Be2HfF8 (I41/acd) by HSE06 => computed E_gap 9.2 eV
PbHf2O6 (Pbcn) by r2SCAN => bulk elastic modulus 171 GPa
Mg2Zn3Si2O8(O2) (C2221) by r2SCAN => E_f -2.2 eV atom⁻¹
Fm-3m SrF2(111) on F-43m BAs(111)B, fit 2 by r²SCAN+rVV10 with HSE06 band edges => valence-band offset (SrF2 minus BAs) -4.24 eV, conduction-band offset (SrF2 minus BAs) 3.08 eV
P63mc AlN(11-20) on Cm ScAl3N4(010) [wurtzite (11-20)] by r²SCAN+rVV10 with HSE06 band edges => valence-band offset (AlN minus ScAl3N4) -0.105 eV, conduction-band offset (AlN minus ScAl3N4) 0.499 eV
trigonal SnSe2(0001)/tetragonal RbAgO(100) interface by r²SCAN+rVV10 with HSE06 band edges => valence-band offset (SnSe2 minus RbAgO) -0.250 eV, conduction-band offset (SnSe2 minus RbAgO) -1.86 eV
cubic YB6(111) on a cubic BaZrO3(100) substrate by r²SCAN+rVV10 (remark: this method failed a lab check: work of separation) => W_sep 1.07 J/m^2
In3ClF2 (R3) by r²SCAN+rVV10 => average volume per atom 23 Å3/atom
interface of CdTe with CdxMg1−xTe (x = 0.125) (substrate: Cd0.6875Mg0.3125Te(001)) by HSE06 + spin-orbit coupling => conduction-band offset (Cd0.125Mg0.875Te minus CdTe) 0.811 eV, valence-band offset (CdTe minus Cd0.125Mg0.875Te) 0.585 eV, computed energy gap of CdTe 1.26 eV, computed energy gap of Cd0.125Mg0.875Te 2.66 eV
P42/nmc HfO2(100) on R3m BaTiO3(11-20) by r²SCAN+rVV10 => W_sep 1.72 J/m^2, shortest nearest-neighbor distance across the interface 1.97 Å, interfacial dipole shift 0.315 eV
B2 VTc(100)/cubic BaSnO3(100) by r²SCAN+rVV10 with HSE06 band edges (remark: this method failed a lab check: a barrier's change between two metals on one substrate) => electron injection barrier -0.969 eV, hole injection barrier 3.55 eV
Si/Ge0.96875Sn0.03125 on Si0.953Ge0.047(110) by HSE06 + spin-orbit coupling => conduction-band offset (Ge0.96875Sn0.03125 minus Si) 0.0746 eV, valence-band offset (Si minus Ge0.96875Sn0.03125) -1.13 eV, computed energy gap of Si 1.11 eV, computed energy gap of Ge0.96875Sn0.03125 0.0581 eV